DFT results

According to PW91, the (001) bcc gold surface (5.0 Å film) has an E_vac − EF of 5.0 eV. In the lab, Au (fcc, Fm-3m) shows a work function of 5.47 eV (single crystal, (001) face).
According to r²SCAN, Sr4AlGa3Ge4 in P-6m2 has a V/N of 25 Å3/atom.
According to GGA-PBEsol, the (100) In4AlP2As3 surface in C2 (4.7 Å film) has a γ_surf of 0.9 J/m^2.
According to MACE-MPA-0 (machine-learned potential), the (100) surface of TiVCo2Si2 in Pmn21 (3.6 Å film) has a γ_surf of 2.3 J/m^2.